DFT results

r2SCAN+rVV10 predicts that the band of the bend of OH bonded to Si (mixed with the symmetric Si-O stretch of OH bonded to Si; the 3rd highest in wavenumber of 3 such; one mode per cell) at the reacting site after the step Si-O-H* + HfCl4 → Si-O-HfCl3* + HCl (earlier: SiCl4 binds at O-H and loses Cl as HCl, then H2O replaces the grafted group's Cl with OH, releasing HCl (three times)) on alpha-cristobalite SiO2 (101) surface carrying 4.9 × 10¹⁴ single silanols/cm² (1.6 nm² supercell) (remark: not checked against measurements; the product may have lower forms) has an infrared intensity (per cell, field normal to the surface) of 5.4 km/mol.